First-principles data

RPBE//rev-vdW-DF2 predicts that the conversion of MoCl4(g) + 3 SiH3N(CH3)2(g) into MoSi2(s) + SiCl4(g) + 3 CH3NCH2(g) + 6 H2(g) (remark: this method missed its lab check, putting depositions too far uphill) has a ΔE_rxn (electronic) of 0.11 eV, a Gibbs free energy of reaction at 200 °C and 1 bar partial pressure of each gas of -3.72 eV, a Gibbs free energy of reaction at 300 °C and 1 bar partial pressure of each gas of -4.38 eV and a Gibbs free energy of reaction at 400 °C and 1 bar partial pressure of each gas of -5.04 eV.
DFT-HSE06 gives the point defect Hf_Mg in MgO in Fm-3m (remark: spin-orbit coupling matters here, and is left out; less sure for a partly filled d or f shell; the host's gap may be too narrow) a transition level ε(+/2+) measured from the VBM of 5.53 eV, a transition level ε(+/2+) measured down from the CBM of 1.01 eV, a transition level ε(0/+) measured from the VBM of 6.35 eV and a transition level ε(0/+) measured down from the CBM of 0.19 eV.